Q: What does r²SCAN give for CrNi6P (P4/mmm)?
A: The volume per atom is 11 Å3/atom.

Task: estimate the mBJ result for AlGa₄In₃P₈ (Pm, monoclinic).
Answer: median energy of optical transitions 5.074 eV

Task: estimate the v2-sregTM result for CdTiSi2O7 (C2) (on the lattice of CdZrSi2O7).
Answer: median energy of optical transitions 7.170 eV

Task: estimate the G0W0+BSE result for wolframite-type ScTaO4 (P2/c) (-1.2% uniaxial strain along [010]).
Answer: binding energy E_bind of the lowest momentum-direct exciton 0.676 eV and refractive index n at 589 nm with electron-hole interaction 2.201

Task: estimate the r²SCAN result for In3GaN2As2 (Cm).
Answer: volume per atom 20 Å3/atom

Q: What does GGA-PBEsol give for Al₅Pd₂Ba (Immm, orthorhombic)?
A: The volume per atom is 19 Å3/atom.

Task: estimate the GGA-PBEsol result for SnIr (P2₁/c, monoclinic).
Answer: formation energy -0.1 eV atom⁻¹

Task: estimate the r²SCAN result for Na₃AsS₄ (I-43m, cubic).
Answer: electron effective mass m* 0.61 m0

Q: What does HSE give for Sc₂GaN₃ (Cmcm, orthorhombic) (biaxially strained by +3% in the (100) plane)?
A: The calculated band gap is 2.2 eV.

Task: estimate the r²SCAN result for InCd₂Ag₃Ba₃Ge₆ (F222, orthorhombic) (+3.38% shear, axes [010] and [100]).
Answer: nearest-neighbor distance averaged over all atoms 2.818 angstrom, distance from indium to the closest atom in its first coordination shell 2.764 angstrom and maximum distance from In to its first-shell neighbors 2.815 angstrom

Task: estimate the GGA-PBEsol result for Pd₃SrB (Imma, orthorhombic).
Answer: Debye temperature derived from elastic moduli 280.6 K

Task: estimate the r²SCAN result for TiZnAl (P63/mmc) (+2% uniaxial strain along [1-100]).
Answer: strain energy 3.756 meV per atom and uniaxial normal stress (compression negative) 3.857 GPa